First-principles data

When SrCaNH in R3m is calculated with HSE06, the a is 3.683 angstrom, the c-axis lattice parameter is 18.32 angstrom, the calculated density is 3.304 g/cm^3 and the nearest-neighbor distance averaged over all atoms is 2.538 angstrom.
When BaLaAu2Zn2 in P-3m1 is calculated with HSE06, the min. optical phonon freq. at Γ (imag. as negative) is 48.22 cm-1.